Calculated properties

We ran harmonic transition-state theory on rev-vdW-DF2 on the surface reaction SiFI_ads → SiF_ads + I_ads on C54-type TiSi₂(131) terminated by both Si and Ti atoms (axis convention a < b < c) (remark: this method missed its lab check on barriers; no saddle was found on the path) and found that its log10 of the forward rate constant in s⁻¹ at 200 °C is 12.3, its log10 of the forward rate constant in s⁻¹ at 300 °C is 12.5, its log10 of the forward rate constant in s⁻¹ at 400 °C is 12.7 and its log10 of the reverse rate coefficient in s⁻¹ per surface site at 300 °C, for unit coverages of the reacting species is 10.0.
We ran DFT (r2SCAN) on C in an interstitial position in diamond cubic Si (space group Fd3̄m, No. 227) (charge -1, Cs symmetry, local vibrational mode: the 2nd highest of 2) and found that its harmonic isotope shift ν(¹³C) − ν(¹²C) for substitution of the defect C atom is -24.9 1/cm and its harmonic frequency shift on substituting ³⁰Si for ²⁸Si at a neighboring site 1.76 Å from the defect C atom is -5.8 1/cm.
We ran r²SCAN+rVV10 on Hf₀.₅Zr₀.₅O₂:Y,F (P21/c monoclinic) with 6.25% cation-site Y and 3.12% anion-site F (0 GPa, Hf₁₅Zr₁₅Y₂O₆₂F₂ quasirandom supercell, single configuration) (remark: not checked against measurements) and found that its ε_∞ (mean) is 4.62.
When a free pair of neutral vanadium atoms (lowest electronic state found, unrestricted calculation) is calculated with scalar-relativistic ωB97M-V (remark: unlike r2SCAN's), the N↑ − N↓ at 1.3 Å separation is 0.00.
When the gas-phase reaction WH2Cp2 → WCp2 + H2 is calculated with a collision-limit estimate on ωB97M-V//PBE0-D3(BJ) with Lindemann falloff (remark: not checked against measurements; the products need a change of spin), the log10 of the upper limit to the rate constant in s⁻¹ at 300 °C in 100 Pa of N₂ is 3.2.
We ran HSE06 on r²SCAN geometries on an O atom (bonded to 3 In and 1 Zn; 3.22 Å from the defect) at interstitial H (charge -1; as a hydroxyl; nearest metals Zn at 2.4 Å, Zn at 2.5 Å, In at 2.7 Å, Zn at 2.8 Å and Zn at 3.3 Å) in amorphous In-Ga-Zn oxide (In:Ga:Zn = 1:1:2) (remark: such values missed their lab check; a learned potential made the glass; metals trap two of the electrons, and in HSE06 such forms are almost never as stable as charge +1; includes a lasting rearrangement of the glass) and found that its C_Q (e²qQ/h) of ¹⁷O is 1.51 MHz.
When an O atom (neighbours Ga at 1.87 Å (which has 4 O), In at 2.15 Å (5 O), In at 2.19 Å (5 O); 2.86 Å from the defect) at an O vacancy (charge 0; the missing O was bonded to 3 In; nearest metals In at 1.8 Å, In at 2.3 Å, In at 2.3 Å, Ga at 3.6 Å and Zn at 3.6 Å) in a-InGaZnO₄ at a low density of 5.53 g/cm³ (1 eV broadening, energies calibrated against the measured ZnO peak) is calculated with r²SCAN with half a core hole (remark: such values missed their lab check; a learned potential made the glass), the X-ray absorption onset E_onset at the O K edge (0.25 Mb criterion) is 530.64 eV, the center of mass of the O K-edge XAS spectrum between 528 and 548 eV is 538.36 eV, the O K-edge XANES peak energy (peak 1 of 2) is 533.6 eV and the energy of the 2nd of 2 maxima in the oxygen K-edge X-ray absorption spectrum is 538.8 eV.
When an O atom (bonded to 2 In and 2 Zn; 3.06 Å from the defect) at an O vacancy holding one H (charge +1; as H on metal; the missing O was bonded to 2 In, 1 Ga and 1 Zn; nearest metals In at 2.1 Å, Ga at 2.1 Å, In at 2.2 Å, Zn at 2.4 Å and Zn at 3.4 Å) in amorphous In-Ga-Zn oxide (In:Ga:Zn = 4:1:1) is calculated with LAK on r²SCAN geometries (remark: such values missed their lab check; a learned potential made the glass), the C_Q (e²qQ/h) of ¹⁷O is -1.19 MHz.
We ran LDA on r²SCAN+rVV10 geometries on a freestanding (011)-oriented HfO₂ thin film 8 cation layers thick, cut from the ferroelectric orthorhombic Pca2_1 phase (polar axis along c, 1×2 cell, OH⁻ added to the positive face and H⁺ to the negative face, 1 of each per 74 Å² cell) (remark: not checked against measurements; includes the effect of the field from its faces' net charge) and found that its surface excess energy per unit area relative to the parent crystal and gaseous H₂O at 0 K, averaged over both sides is 1.623 J/m^2 and its energy with respect to the bulk monoclinic (P21/c) phase and isolated H₂O at 0 K is 518.7 meV per cation.
When O vacancy in the vicinity of the a-InGaZnO₄/a-SiO₂ interface (a-InGaZnO₄ side, 4.3 Å from interface 2, site with 4 Zn nearest neighbors) is calculated with TASK (remark: one site in one model; a nearby site is lower; a lower state of another sort isn't counted; includes a wider rearrangement of the stack; not converged with the cell's size; a lower structure may be missing; the same calculation in HSE06 missed its lab check), the defect effective U parameter centered on charge state +1 is -0.75 eV.
When near-interfacial C-site Si in the SiO₂/4H-SiC(112̄0) system (6.8 Å into the 4H-SiC from interface 2, at a site bonded to 4 Si, Fermi level at the VBM of 4H-SiC, against Si and graphite) is calculated with hybrid DFT (HSE06) (remark: one site in one model; not checked against measurements), the formation energy (q = +2) is 4.03 eV, the formation energy (q = +1) is 3.85 eV and the formation energy (q = 0) is 4.11 eV.
We ran rev-vdW-DF2//r²SCAN+rVV10 on the reaction Mo(PhEt)2 → Mo(PhEt)* + PhEt (Mo(PhEt)2 = bis(ethylbenzene)molybdenum) on amorphous SiO₂ with 4.1 OH per 100 Å² of surface (in-plane cell area 1.45 nm²) (remark: r2SCAN+rVV10 missed its lab check on barriers; a lower path may exist; from a constrained structure, not a true saddle; one patch of a glass that a learned potential made; the slab has a lower form) and found that its activation energy from the adsorbed state is 2.29 eV and its apparent activation energy relative to the separated reactants is 1.22 eV.